Simulation summary

## CuGa2PdSr (space group P4/nmm, no. 129)
r2SCAN meta-GGA results
real part of the relative permittivity at 633 nm: -16
imaginary part of the relative permittivity at 633 nm: 13

## YRhPt4 (space group Cmmm)
r2SCAN meta-GGA results
real part of the relative permittivity at 633 nm: -11
imaginary part of the relative permittivity at 633 nm: 21

## ScZr11 (space group P6/mmm, no. 191)
r2SCAN meta-GGA results
real part of the relative permittivity at 633 nm: -2.9
imaginary part of the relative permittivity at 633 nm: 25

## Pd7SnSb2 (space group I4/mmm)
r2SCAN meta-GGA results
real part of the relative permittivity at 633 nm: -7.8
imaginary part of the relative permittivity at 633 nm: 17